{"compound": "Ba2MgSn6", "space_group": "P-3m1", "method": "r2SCAN+D3(BJ)-ATM", "E_form [eV atom⁻¹]": -0.5}
{"compound": "AuAg₄", "system": "(001)-oriented slab, roughly 10 Å in thickness, a {100} face of the cubic parent, outermost silver substituted with palladium", "method": "DFT (PBEsol)", "density of states N(E) averaged over approximately E_F ± 0.2 eV [states/eV per atom]": 0.563}
{"compound": "Mo5Si3", "space_group": "C2/c", "system": "Cu substituting for Si (next to 8 Mo and 2 Si), 1 in 12", "method": "DFT (PBEsol)", "ΔE_sub [eV]": 1.2}
{"compound": "trigonal GaAl₃PAs₃", "space_group": "No. 156", "system": "neutral point defect V_Ga, 32-atom supercell", "method": "MS-B86bl", "remark": "doubtful: the moment doesn't fit the electron count, so bands are partly filled on this k-mesh", "calculated largest spacing between adjacent energy levels near the Fermi level [eV]": 0.976, "calculated gap between the highest occupied and lowest unoccupied levels [eV]": 0.000}
{"compound": "rhombohedral Ag₄Al₃", "space_group": "No. 160", "system": "(112̄0) surface plane, d_slab = 5.8 Å", "method": "DFT (PBEsol)", "surface formation energy [J/m²]": 1.1}
{"compound": "cubic NaRhF₆", "space_group": "No. 225", "system": "(001) surface plane, d_slab = 4.2 Å", "method": "DFT-LDA", "remark": "doubtful: it includes the strain energy of another functional's geometry", "surface formation energy [J/m²]": 0.2}
{"compound": "cubic Zr₄Au₄Al₃Ga", "space_group": "No. 215", "method": "MACE-MPA-0 (machine-learned potential)", "isotropic aggregate V_S [km/s]": 2.250, "Debye temperature Θ_D from the average sound velocity [K]": 271.1}
{"compound": "tetragonal YScVAsO₈", "space_group": "No. 119", "method": "LDA+U", "direction-averaged hole mass m_h (harmonic mean) [m₀]": 3.657}
{"compound": "rhombohedral Ga₂AlAs₃", "space_group": "No. 146", "system": "neutral point defect V_Al (site 1 of 2), 48-atom supercell", "method": "r2SCAN meta-GGA", "average outward breathing displacement of the defect's nearest neighbours [Å]": -0.200, "largest displacement of a host atom [Å]": 0.242}
{"compound": "LaSc2Ga4", "space_group": "Immm", "system": "(010) surface, 8.3 Å film", "method": "r2SCAN meta-GGA", "work function [eV]": 3.7}
{"compound": "cubic SiSn", "space_group": "No. 199", "system": "(001) surface plane, 7.1 Å slab, dangling bonds saturated with H", "method": "HSEsol", "EA [eV]": 3.8}
{"compound": "triclinic Mg₃Cd₃S₂Te₄", "space_group": "No. 1", "system": "point defect Cl_S (next to 2 Cd and 2 Mg), sublattice concentration 1/6", "method": "DFT (PBEsol)", "remark": "doubtful", "ΔE_sub [eV]": 0.6}
{"compound": "orthorhombic Fr₄RbBr₅", "space_group": "No. 71", "system": "(001) surface plane, d_slab = 12.8 Å", "method": "r2SCAN meta-GGA", "IP [eV]": 5.6}
{"compound": "WMoSe2Te2", "space_group": "Pmm2", "method": "HSE06 hybrid DFT", "calculated largest spacing between adjacent energy levels near the Fermi level [eV]": 1.196, "calculated gap between the highest occupied and lowest unoccupied levels [eV]": 1.196}
{"compound": "CaCrO4", "space_group": "Imma", "method": "DFT (PBEsol)", "calculated bandgap energy [eV]": 2.6}
{"compound": "hexagonal TiCoSi", "space_group": "No. 189", "method": "DFT (PBEsol)", "remark": "doubtful: the average over energy may be far from the value at the Fermi level itself, and can even change the other way", "density of states N(E) averaged over approximately E_F ± 0.4 eV [states/eV per atom]": 0.706}